tetragonal GaVO4 (gallium vanadate) (I-4, tetragonal), at a pressure of 2 GPa | DFT-PBEsol (remark: doubtful: two programs disagree under PBEsol) | volume: 16.3 Å³/atom
Sc2PdCu (P4/mmm) | DFT-HSE06 | lowest optical phonon at the zone centre (negative if imaginary): 106.5 cm⁻¹